DFT results

Calculations on the Cu(111)/WSe2(0001) interface with r2SCAN+rVV10 yield a shortest distance across of 2.58 Å and an interface dipole of 0.761 eV.